* NH3* + Br* → NH2* + HBr* step on the (321) surface of Mo: rev-vdW-DF2 (remark: this method missed its lab check; only an estimate, as no saddle converged) activation energy relative to the separately adsorbed reactants 1.59 eV
* the reaction Ru(cymene)* + O* → Ru* + cyclo[C(CH(CH3)2)CHCHC(CH3)(O)CHCH]* on Ru(10-15), cymene: p-cymene: optB88-vdW//rev-vdW-DF2 (remark: the same calculation in rev-vdW-DF2 missed its lab check; only an estimate, as no saddle converged) activation energy relative to the separately adsorbed reactants 2.92 eV
* reaction Rh(CH2CHCHCH2)(Cp)* + O* → Rh(cyclo[CCHCHCHCH])(CH2CHCHCH2)* + OH* on Rh(211): RPBE//rev-vdW-DF2 (remark: DFT didn't follow the whole path) activation energy relative to the separately adsorbed reactants 1.72 eV
* the reaction Ir(MeCp)(chd)* + O* → Ir(cyclo[CH2CHCHCHCHCH])(MeCp)* + OH* on Ir(211), chd: 1,3-cyclohexadiene: rev-vdW-DF2 (remark: this method missed its lab check; a much lower path may exist) activation energy relative to the separately adsorbed reactants 1.80 eV